DFT results

r2SCAN+D3(BJ) run on tetragonal Sr2PtH4 (space group I4/mmm, no. 139) finished: V/N = 14.3 Å^3/atom
PET-MAD-S 1.6 (machine-learned potential) run on trigonal Al3PAsSb (space group P3m1, no. 156) (remark: without LO-TO splitting) finished: highest phonon wavenumber at q = 0 (without LO–TO splitting) = 438 cm-1
SevenNet-0 (machine-learned potential) run on tetragonal TiPdNi2Ge2 (space group P4mm, no. 99) finished: V/N = 14.0 Å^3/atom
MN15-L run on Ag2ZnI4 (space group I-4) finished: hole conductivity effective mass (directional harmonic mean) = 0.567 mₑ